crystal & system & functional & remark & ΔE_B(Hf 4f7/2) relative to the substrate line [eV] & Hf 4f7/2 BE shift from the substrate line (initial-state part only) [eV] & core-hole screening contribution to the Hf 4f7/2 BE shift relative to the substrate signal [eV] \\
\hline
HfO2(-111) (monoclinic, fluorinated, F coverage 18.3 nm⁻²) & surface Hf atom (bonded to 4 F and O, and to 2 N of the adsorbate; 0.1 Å below the adsorbate-free surface's top heavy atom) beside intact adsorbed SiMe2(NMe2)2, coverage 0.76 per nm² & r2SCAN ΔSCF on r2SCAN+rVV10 geometries & its lab check passed, but had no case like this; the surface is metastable, as it has a lower form; a bond of the surface opens; less sure for a transition metal in a compound & 1.12 & 0.76 & 0.36 \\